Computed values

crystal; space group; system; theory; remark; hole mass (harmonic mean over directions) [m_e]
PZT 50/50 (Pb2ZrTiO6); Pmm2, no. 25; -1.5% biaxial strain parallel to (001); DFT-PBEsol; doubtful; 0.499
C6Cl4O2; P21/c, no. 14; -0.75% biaxial strain parallel to (001); r2SCAN+rVV10; -; 2.370